At the RPBE on rescaled r2SCAN geometries level, a C interstitial in titanium disilicide (Fddd, No. 70) (p(CH4) = p(H2) = 1 bar, assuming no compound formation) (remark: not checked against measurements) shows a base-10 logarithm of the solid solubility of carbon at 100 °C in atoms per matrix atom of -35.6, a base-10 logarithm of the solid solubility of carbon at 400 °C in atoms per matrix atom of -17.4 and a base-10 logarithm of the solid solubility of carbon at 800 °C in atoms per matrix atom of -8.7.
According to ωB97M-V//ωB97X-D3(BJ), the gas-phase dissociation GeMeF2⁺ → GeMeF⁺ + F (remark: not checked against measurements) has a ΔE of dissociation at 0 K of 4.57 eV.
At the ωB97X-D3(BJ) level, gaseous RuH2Cl4 (remark: a structure keeps a stray imaginary mode; spin-contaminated; a species has a lower, rearranged form) shows a net dipole moment of 1.70 D.
According to r²SCAN, polar Pca2₁ HfO2 containing Sr on 9.38% of cation sites together with compensating O-site vacancies on 4.69% of O sites (fully relaxed (zero stress), one Hf29Sr3O61 SQS realization, single ferroelectric domain, Voigt axes 1 ∥ long lattice vector and 3 ∥ P counted from fluorite) (remark: not checked against measurements; the polar phase is strongly distorted) has a stiffness tensor element c44 of 70 GPa, a stiffness tensor element c55 of 55 GPa and a stiffness tensor element c66 of 84 GPa.
At the BEEF-vdW on rescaled rev-vdW-DF2 geometries level, inward migration of hydrogen at the stepped (321) surface of molybdenum (14.4 hydrogen adatoms per square nanometer (8 per cell), all left on the surface but the most weakly bound, which moves from its best buried site no deeper than 2.15 Å to its best site 2.15 to 4.3 Å deep) (remark: not checked against measurements) shows an overall activation barrier Ea (not ZPE-corrected) of 0.49 eV.
According to HSE06 on r2SCAN geometries, a Ga atom (bonded to 4 O at 1.85 to 1.92 Å) in InGaZnO4 (amorphous, low density, 5.53 g/cm³) (undefected host, quenched structure no. 2) (remark: such values missed their lab check; a learned potential made the glass) has a C_Q (e²qQ/h) of ⁷¹Ga of -15.0 MHz.
According to r²SCAN, C15 HfNi2 (r2SCAN-optimized geometry) has a ρ₀ × λ, isotropic constant electron mean free path of 15.6 ×10⁻¹⁶ Ω m².
According to r2SCAN+rVV10//rev-vdW-DF2, the H-transfer step from adsorbed C2H5 to the Co(0001) surface, C2H5* → C2H4* + H* (remark: not checked against measurements) has a reaction energy for separately adsorbed reactants and products of -0.27 eV.
According to LAK ΔSCF on r2SCAN geometries, a Ga atom (with a share of the trapped electrons; neighbours O at 1.88, 1.88 and 1.92 Å; nearest metal Ga at 2.48 Å; 4.72 Å from the defect) at an O vacancy holding one H (charge -1; as H on metal; the missing O was bonded to 2 Ga and 1 Zn; nearest metals Ga at 1.9 Å, Zn at 1.9 Å, Ga at 2.4 Å, Zn at 3.2 Å and Ga at 3.3 Å) in amorphous gallium-zinc oxide (1:1 Ga:Zn) (remark: not checked against measurements; a learned potential made the glass; metals trap two of the electrons, and in HSE06 such forms are almost never as stable as charge +1; without the cell's charged background, about 0.2 eV higher per unit of positive charge) has a Ga 2p binding energy relative to the average for gallium in the defect-free film of -0.79 eV.
At the ωB97M-V//r2SCAN+rVV10 level, the reaction N-H* + Mo(NtBu)2(NMe2)2 → N-Mo(NtBu)2(NMe2)* + HNMe2 (Mo(NtBu)2(NMe2)2 = bis(tert-butylimido)bis(dimethylamido)molybdenum) at a full inhibitor layer of acetic acid (bound by AcOH + NH2* → C2H3O2* + NH3; 4.3 per nm²) on amorphous Si3N4 with 4.3 NH2 and 4.3 NH per nm² (1.16 nm² cell) (remark: not checked against measurements; an unconfirmed saddle; its edge-sharing tetrahedra may be unusually reactive; one patch of a glass that a learned potential made; the slab has a lower form) shows a TS energy relative to separated reactants of 0.98 eV and an inhibitor-induced shift in transition-state energy (inhibited minus uninhibited surface, each at its best site) of 1.40 eV.
According to ωB97M-V without VV10//ωB97X-D3(BJ), gaseous HfCl2(OMe) (name: dichloro(methoxo)hafnium) has a net dipole moment of 3.15 D.
At the PBEsol (partly with r2SCAN force constants) + T-matrix and Boltzmann transport level, a Cr-for-Si substitution in zinc-blende GeSi (1×10²⁰ neutral defects per cm³, each with 2 unpaired electrons, host modeled as ordered) (remark: the same calculation in r2SCAN missed its lab check; leaves out scattering by the defect's spin or reorientation; from a small supercell, whose images affect the defect strongly; the real, disordered material conducts heat much less well) shows an average inverse phonon lifetime due to defects at 0.5 THz of 0.041 ns⁻¹, an average inverse phonon lifetime due to defects at 1 THz of 0.78 ns⁻¹, an average inverse phonon lifetime due to defects at 1.5 THz of 6.1 ns⁻¹, an average inverse phonon lifetime due to defects at 2 THz of 130 ns⁻¹, an average inverse phonon lifetime due to defects at 3 THz of 81 ns⁻¹ and an average inverse phonon lifetime due to defects at 4 THz of 73 ns⁻¹.
According to ωB97M-V/C-PCM//B3LYP-D4, the aqueous cleavage of the Ti-N bond of Ti(NH2)3-NHTi(NH2)3 (a cluster model of a nitrogen-rich nitride of Ti) by H2O2 (keeping its O-O bond) (3 further explicit waters, etchant at 1 mol/L, a path on which the metal first binds the new group) (remark: this method missed its lab check; another path, with a much lower barrier, may be taken instead; the metal has fewer neighbors than in many solids, so may react far more easily than its film; the metal may hold too few waters; ωB97M-V's barriers on metals are below measured ones; forms with a further bridge, which can be much lower, were left out) has an overall free-energy barrier ΔG‡ (25 °C, largest climb from the reactants or any earlier minimum) of 38.4 kJ mol⁻¹ and a log10 of the Eyring rate constant per bond (s⁻¹) at 25 °C and 1 M etchant of 6.1.
According to transition-state theory with Eckart tunneling on ωB97M-V//ωB97X-D3(BJ), the gas-phase ligand exchange Ir(acac)(CO)2 + Al(CH3)3 → Ir(CH3)(CO)2 + Al(acac)(CH3)2 (acac: acetylacetonate) (remark: not checked against measurements; overstated, as the saddle lies below the reactants) has a log10 k_HPL at 100 °C (k in cm³/molecule/s) of -14.2, a log10 k_HPL at 200 °C (k in cm³/molecule/s) of -14.4, a log10 k_HPL at 300 °C (k in cm³/molecule/s) of -14.5 and a log10 k_HPL at 400 °C (k in cm³/molecule/s) of -14.5.
At the r²SCAN level, wurtzite AlN co-doped with Ca on 4.17% of cation sites and O on 4.17% of anion sites (0 GPa, Al46Ca2N46O2 quasirandom supercell, single configuration) (remark: not checked against measurements) shows a cell length a of 3.133 Å and a unit-cell dimension along the c axis of 4.998 Å.
At the PBEsol on r2SCAN+rVV10 geometries level, a free-standing (100) slab of antipolar orthorhombic (Pbca) ZrO2 with 6 cation layers (Miller indices referred to a 10.1 × 5.3 × 5.1 Å cell, clean surface) (remark: not checked against measurements) shows a surface energy σ (mean of both faces) of 1.73 J m⁻², a relative energy with the bulk monoclinic (P21/c) phase set to zero of 521.5 meV per cation, an energy of the parent bulk crystal relative to the bulk monoclinic (P21/c) phase of 41.0 meV per cation and an absolute vacuum-level difference between the two surfaces of 0.00 eV.
According to r2SCAN ΔSCF on r2SCAN+rVV10 geometries, a Si atom (bonded to 3 H and N) of intact adsorbed SiH3(NMe2) on bare RuAl(110) (coverage 1.00 per nm²) (remark: not checked against measurements; at best metastable, as a reacted form is lower) has a core-level Si 2p3/2 binding-energy shift (relative to Si bonded to 3 H and N in gaseous SiH3(NMe2), after adding the adsorbate-free surface's work function) of -0.74 eV, an initial-state part of the Si 2p3/2 shift (relative to Si bonded to 3 H and N in gaseous SiH3(NMe2), after adding the adsorbate-free surface's work function) of 1.46 eV and a final-state (screening) part of the Si 2p3/2 shift (relative to Si bonded to 3 H and N in gaseous SiH3(NMe2), after adding the adsorbate-free surface's work function) of -2.20 eV.
At the r2SCAN on r2SCAN+rVV10 geometries level, a C atom (in C4CrO4; bonded to O and Cr; one of 3 alike) of reacted Cr(CO)6 (split into C4CrO4 (on Ir) and 2 × CO (on Ir)) on Ir(111) (clean surface) (surface coverage 0.98 nm⁻²) (remark: other products may be lower) shows a Bader effective charge of carbon in the ground state of 0.93 e, a Bader charge on core-ionised C, counting the hole's positive charge of 0.31 e, an adsorbate Bader electron gain in the core-hole state (overstates charge transfer) of 0.93 and a max–min spread in initial-state C 1s chemical shifts among like atoms of 0.23 eV.
According to rev-vdW-DF2, the band of the torsion of CH3 bonded to three Ru (one mode per cell) at the reacting site before the step Me* + H* → CH4 (earlier: CH4 dissociates at a bond to H) on Ru(0001) (clean) (supercell cross-section 1.0 nm²) (remark: not checked against measurements) has an out-of-plane IR intensity per cell of 0.6 km/mol.
According to a mean-field microkinetic model on optB88-vdW//rev-vdW-DF2 (worse than guessing on published processes), an AB-type thermal ALD process (A = [RhCl(CO)2]2, B = SiH3Cl) for RhSi on Si-terminated RhSi(011) in the MnP structure (lattice constants b < a < c) (doses: 10 Pa for 2 s then 100 Pa for 10 s, with 5 s purges) (remark: this model missed its lab check; growth from the precursor alone may be false; the model has no sink for the precursor's carbon, so any that stays limits growth; no sign that the precursor is stable; some by-products' volatility is assumed; saturation is unsure, as dense layers rebuild the surface; a dose's limit may be the assumed depth at some temperatures) has a highest temperature of the ALD window, scanned from 50 to 400 °C of 350 °C.
According to r2SCAN+rVV10, rutile TiO2 with 1 Sn for Ti in 8 formula units ((101) film clamped to the lattice of MoO2, space group P1) (remark: not checked against measurements; for one orientation of the dopants) has a mean Ti–X distance (X = bonded atom) of 1.952 Å, a shortest bond distance involving titanium of 1.854 Å, an effective coordination number of Ti of 5.4, a maximum Ti displacement from the ideal position of 0.22 Å, a mean Sn–X distance (X = bonded atom) of 2.067 Å and a shortest bond distance involving tin of 2.036 Å.
According to HSE06 ΔSCF on r2SCAN+rVV10 geometries, an N atom (in C4H12N2Si; bonded to 2 C and Si; N-C 1.45 Å, N-Si 1.69 Å) of the adsorbed product of the step O-SiH(NMe2)2* + H → O-SiH(NMe2)(NMeCH2)* + H2 (earlier: SiH(NMe2)3 binds at O-H and loses NMe2 as HNMe2) on α-cristobalite SiO2(101) with 4.9 single silanols per nm² (coverage 0.61 per nm²) (remark: its lab check passed, but had no case like this; the product may have lower forms) has a N 1s binding energy (referenced to the vacuum level of the adsorbate-free surface, calibrated to one measured line) of 404.15 eV.
At the r²SCAN level, an O atom (bonded to 3 In and 1 Zn; 2.43 Å from the defect) at an O vacancy holding one H (charge -1; as H on metal; the missing O was bonded to 3 In and 1 Zn; nearest metals In at 1.7 Å, In at 2.3 Å, In at 2.5 Å, In at 2.5 Å and Zn at 3.5 Å) in amorphous indium-zinc oxide (1:1 In:Zn) (remark: such values missed their lab check; a learned potential made the glass; it may ionize in a larger cell; metals trap two of the electrons, and in HSE06 such forms are almost never as stable as charge +1) shows a ¹⁷O quadrupolar coupling constant C_Q of -1.40 MHz and a η (EFG) of 0.37.
According to transition-state theory on HSE06-D3(BJ)//r2SCAN+rVV10, the reaction Ge2H6(g) → Ge2H5* + H* (dissociative adsorption) at neighbouring atoms of two dimers in one row (bare Si and bare Si) on bare Si(001)-2×1 surface (periodic surface cell, 2.36 nm²) (remark: r2SCAN+rVV10 missed its lab check on barriers) has a log10 r (r in s⁻¹ per free site), from the gas phase at 1 Torr and 600 °C of 4.4, a log10 r (r in s⁻¹ per free site), from the gas phase at 1 Torr and 800 °C of 3.8, a log10 r (r in s⁻¹ per free site), from the gas phase at 1 Torr and 1000 °C of 3.4, a log10 of the surface reaction rate constant in s⁻¹, starting from the adsorbed state, at 400 °C of 10.0, a log10 of the surface reaction rate constant in s⁻¹, starting from the adsorbed state, at 600 °C of 10.4 and a log10 of the surface reaction rate constant in s⁻¹, starting from the adsorbed state, at 800 °C of 10.7.